DFT results

At the HSE level, the Li$_{i}$–C$_{O}$ center in low quartz (SiO$_{2}$) (charge 0, spin 1/2, about C1 symmetry, nucleus: Li with 4 O at 1.74 to 2.16 Å, part of the defect, 4.69 Å from the atom with the most spin) shows a ⁷Li Fermi contact coupling A$_{iso}$ of -0.06 MHz, an anisotropic ⁷Li hyperfine constant b (A∥ = a + 2b) of 0.27 MHz, a ⁷Li quadrupolar coupling constant C$_{Q}$ of 0.29 MHz, a η$_{Q}$ of 0.58 and a Voronoi spin population of the atom of 0.000 electrons. According to r2SCAN on HSE06 geometries, the Li$_{i}$–Li$_{Ga}$ center in wurtzite GaN (charge 0, spin 1/2, about Cs symmetry, nucleus: Li with 4 N at 1.85 to 2.29 Å, 1 Li at 2.03 Å and 3 Ga at 2.47 to 2.58 Å, part of the defect, 3.11 Å from the atom with the most spin) has a ⁷Li Fermi contact coupling A$_{iso}$ of 5.77 MHz, an anisotropic ⁷Li hyperfine constant b (A∥ = a + 2b) of 0.49 MHz, a ⁷Li quadrupolar coupling constant C$_{Q}$ of -0.40 MHz and a Voronoi spin population of the atom of 0.000 electrons. According to PBEsol on HSE06 geometries, the V$_{Zn}$–Li$_{Zn}$ center in B4 ZnO (charge -1, spin 1, about C1 symmetry, nucleus: Li with 4 O at 1.92 to 1.99 Å, part of the defect, 1.99 Å from the atom with the most spin) has a ⁷Li Fermi contact coupling A$_{iso}$ of -1.36 MHz, an anisotropic ⁷Li hyperfine constant b (A∥ = a + 2b) of 0.92 MHz, a ⁷Li quadrupolar coupling constant C$_{Q}$ of -0.08 MHz and a Voronoi spin population of the atom of -0.002 electrons. At the r2SCAN on HSE06 geometries level, the Li$_{Ga}$ defect in monoclinic Ga$_{2}$O$_{3}$ (charge 0, spin 1, on the Ga site with 4 O at a mean 1.84 Å, about C1 symmetry, nucleus: Li with 4 O at 1.81 to 1.97 Å, part of the defect, 1.97 Å from the atom with the most spin) shows a ⁷Li Fermi contact coupling A$_{iso}$ of -3.20 MHz, an anisotropic ⁷Li hyperfine constant b (A∥ = a + 2b) of -1.32 MHz, a ⁷Li quadrupolar coupling constant C$_{Q}$ of 0.17 MHz and a Voronoi spin population of the atom of -0.007 electrons.